Calculated properties

Q: What does r2SCAN+rVV10 with HSE06 band edges give for GaAs(110) with a Rb<sub>2</sub>O(110) overlayer, lattice match 3?
A: The barrier height for holes going from Rb<sub>2</sub>O to GaAs is 0.0496 eV and the barrier height for electrons going from GaAs to Rb<sub>2</sub>O is 1.49 eV.